First-principles data

DFT (r2SCAN) run on antipolar ZrO2 (orthorhombic, Pbca, No. 61) with site occupancies of 6.25% Sc (cation) and 3.12% F (anion), stress-free, one quasi-random Zr30Sc2O62F2 cell (remark: not checked against measurements) finished: min(a_pc, b_pc, c_pc) = 5.043 Å, pseudocubic lattice parameter b_pc, with a_pc ≤ b_pc ≤ c_pc = 5.102 Å, long-axis lattice parameter of the pseudocubic cell = 5.265 Å
r2SCAN ΔSCF on r2SCAN+rVV10 geometries run on (101)-oriented α-cristobalite SiO2 with a single-silanol surface concentration of 4.9 × 10¹⁴ cm⁻², C atom (bonded to H and 2 C; one of 3 alike) of intact adsorbed MgCp2, coverage 0.61 per nm² (remark: its lab check passed, but had no case like this; partly dissociated, with a bond stretched by over 18%) finished: BE(C 1s) relative to E_vac of the surface prior to adsorption (single-line experimental calibration) = 289.16 eV
r2SCAN+rVV10 run on amorphous phase of AlN, one Kr atom, at one cell's lowest site, centred 0.79 Å from the nearest atom of the undisturbed glass, closest contact Kr to Al 2.55 Å, at rest (remark: a learned potential made the glass; bonds of the glass change) finished: net Bader charge of the krypton atom = -0.14 e, largest single-atom displacement of the glass network = 2.09 Å, strain energy stored in the glass = 1.65 eV, strain energy not recovered on removing the gas = 1.19 eV
transition-state theory on optB88-vdW//r2SCAN+rVV10 run on bare W(110), reaction SiH(NMe2)3 → Si(NMe2)3* + H* (SiH(NMe2)3 = tris(dimethylamino)silane) at a full inhibitor layer of aniline (bound by aniline → C6H6N* + ½ H2; 2.0 per nm²), 1.48 nm² cell, gas at 10 Pa (remark: not checked against measurements; its electronic state is in doubt; with estimated vibrations) finished: Arrhenius activation energy E_a with the adsorbed state as initial state, T = 250 °C = 0.70 eV, log10 of the surface reaction rate constant relative to the adsorbed state, k in s⁻¹, T = 250 °C = 3.6
ωB97M-V//ωB97X-D3(BJ) run on the gas-phase dissociation Mo(SiH3)F5⁺ (rearranged) → MoF5 + SiH3⁺ (remark: not checked against measurements) finished: E_diss at 0 K = 2.27 eV
PBEsol ΔSCF on HSE06 geometries run on amorphous Al2O3 on amorphous InGaZn4O7, O atom (bonded to 1 H at 0.96 Å and 2 Al at 1.79 to 1.81 Å; bonded to the added H; 4.3 Å into the amorphous Al2O3 from the interface) at an O vacancy with added 2 H (charge +2; 1.4 Å into the amorphous Al2O3 from the interface) in a stack (remark: atoms' shifts narrowly missed their lab check; one small model of the interface; includes a wider rearrangement of the stack; includes this model's interface dipole) finished: O 1s XPS peak shift toward higher binding energy from the average position inside the amorphous InGaZn4O7 before the defect is introduced = 2.20 eV, O 1s binding energy shift due to initial-state effects, relative to the line averaged over the interior of the amorphous InGaZn4O7 before the defect is introduced = 0.27 eV, core-hole relaxation contribution to the O 1s chemical shift vs. the defect-free a-InGaZn4O7 interior average = 1.93 eV
optB88-vdW//rev-vdW-DF2 run on CH3Br_ads on molybdenum (321) (remark: the same calculation in rev-vdW-DF2 missed its lab check) finished: adsorption energy E_ads (negative = bound) = -1.05 eV, formation energy w.r.t. CH4(g) + HBr(g) + H2(g) = -0.32 eV
HSE06-D3(BJ)//r2SCAN+rVV10 run on amorphous Si3N4 with 4.3×10¹⁴ cm⁻² NH2 and 4.3×10¹⁴ cm⁻² NH, reaction N-H* + Ru(PhEt)(Et-chd) → N-Ru(Et-chd)(PhEt·H)* (Ru(PhEt)(Et-chd) = (1-ethyl-1,4-cyclohexadiene)(ethylbenzene)ruthenium) at a full inhibitor layer of acetylacetone (enol) (bound by Hacac + NH2* → C5H7O2* + NH3; 3.4 per nm²), less one molecule per cell,, 1.16 nm² cell (remark: not checked against measurements; its edge-sharing tetrahedra may be unusually reactive; one patch of a glass that a learned potential made; the slab has a lower form) finished: ΔE, separated reactants → adsorbed products = 2.13 eV
rev-vdW-DF2 run on bond-breaking step that turns adsorbed CCNH into adsorbed CCN plus hydrogen adatom on Ni/Si-terminated NiSi(111) (remark: this method missed its lab check) finished: forward barrier E_a,fwd, referenced to the adsorbed reactant = 1.37 eV
r2SCAN+rVV10 run on unsupported 8-cation-layer Hf0.5Zr0.5O2 (011) slab cleaved from the monoclinic P21/c phase, Hf and Zr in alternate planes, with 2 × (O replaced by 2 F) on each face per 38 Å² cell (remark: not checked against measurements; the k-mesh can miss a band edge) finished: depth of the bulk conduction band minimum below the mean vacuum level of the two faces = 5.38 eV
LAK + Boltzmann transport with a constant relaxation time run on strontium gold germanide (SrAu2Ge2) in I4/mmm, r2SCAN structure (remark: the same calculation in r2SCAN missed its lab check on Hall coefficients for a constant mean free path) finished: low-field ordinary Hall constant at 295 K for a field applied along the a direction (positive if hole-like) = 1.84 ×10⁻¹⁰ m³/C, low-field ordinary Hall coefficient R_H at 295 K for B ∥ c = -1.23 ×10⁻¹⁰ m³/C, ordinary Hall effect (OHE) coefficient averaged over orientations at 295 K (weak field, negative for electrons) = 0.817 ×10⁻¹⁰ m³/C
PBE0-D3(BJ)/SMD//B3LYP-D4 run on NH2OH + SiH2(SiH3)2 → SiH2(ONH2)(SiH3) + SiH4 (in water), undissociated molecules at 1 mol/L in pure water, no explicit solvent (remark: checked against only a few measurements) finished: Gibbs free energy of reaction at 25 °C = -41.4 kJ/mol
DFT (r2SCAN) run on amorphous indium gallium zinc oxide with an atomic ratio of In:Ga:Zn = 5:1:3, In atom (neighbours O at 2.04, 2.04, 2.08 and 2.08 Å; nearest metal Zn at 3.22 Å; 2.37 Å from the defect) at an O vacancy (charge +2; the missing O was bonded to 4 In; nearest metals In at 2.2 Å, In at 2.4 Å, In at 2.4 Å, In at 2.4 Å and Zn at 3.6 Å) (remark: not checked against measurements; a learned potential made the glass; without the cell's charged background, about 0.2 eV higher per unit of positive charge; with the core hole its sign may differ) finished: initial-state In 1s core-level shift (CLS) from the mean In binding energy in the defect-free film = 0.26 eV, initial-state ΔBE(In 1s) vs. the same atom without the defect = 0.50 eV
HSE06 on r2SCAN geometries run on bulk ZnO (P63mc) in which tin occupies 6.25% of the zinc positions (impurity density 2.6×10²¹ cm⁻³), periodic array of neutral dopants, at the undoped r2SCAN lattice, no spin-orbit coupling (remark: not checked against measurements) finished: E_V(doped) − E_V(undoped) with the host cores aligned = 0.052 eV, remaining spectral weight at the top of the valence band = 76 %, projection of the VBM state onto Sn = 0.1 %
r2SCAN on HSE06 geometries run on Si, indium-vacancy complex, charge -1, spin 1, about D3d symmetry, nucleus: Si with 4 Si at 2.35 to 2.36 Å, 3.91 Å from the atom with the most spin, mean of 12 alike (remark: rough, as it's sensitive to the k-mesh; the isotropic part lacks core polarization) finished: isotropic ²⁹Si hyperfine parameter A_iso = -5.61 MHz, axial component b of the ²⁹Si hyperfine tensor (A∥ = a + 2b) = -1.33 MHz
PBE0-D3(BJ)/SMD//B3LYP-D4 run on In-N bond breaking by HF2⁻(aq) in InN modeled as an In(OH)F(H2O)-NHIn(OH)2(H2O) cluster, 3 further explicit waters, etchant at 1 mol/L, a path on which the metal first binds the new group (remark: this method missed its lab check; the metal has fewer neighbors than in many solids, so may react far more easily than its film; the metal may hold too few waters; ωB97M-V's barriers on metals are below measured ones; forms with a further bridge, which can be much lower, were left out) finished: Gibbs free energy of activation ΔG‡ at 25 °C for the greatest climb from the reactants or any previously reached minimum = 70.0 kJ/mol, log10 of the Eyring rate constant per bond (s⁻¹) at 25 °C and 1 M etchant = 0.5